Computed values

| compound | symmetry | case | method | remark | result |
|---|---|---|---|---|---|
| CuAl2Se4 | I-42m | - | DFT-LDA | doubtful: it includes the strain energy of another functional's geometry | formation energy -0.59 eV per atom |
| ordered W0.5Mo0.5O3 | R3m | +1% strain applied along the [0001] axis | ωB97X | - | calculated band gap 8.79 eV |
| Ga6P5As | P-4m2 | - | GFN1-xTB (tight binding) | - | volume 22.7 Å³ per atom |
| VWRhPt | Pmmm | - | PBEsol+DMFT | - | calculated band gap 0.00 eV |